First-principles data

rhombohedral CrMn₂O₆Zn in No. 146, (0001)-plane biaxial strain: +1.5%; PBEsol (remark: doubtful: the average over energy may be far from the value at the Fermi level itself, and can even change the other way); electronic density of states near the Fermi level (within about 0.2 eV) 0.260 states/eV per atom; spin polarization ratio near the Fermi energy 96.08 %
rhombohedral O₈Pd₄Sr in No. 166, (0001)-plane biaxial strain: -1.5%; AM05 (remark: doubtful: the average over energy may be far from the value at the Fermi level itself, and can even change the other way); electronic density of states near the Fermi level (within about 0.4 eV) 0.829 states/eV per atom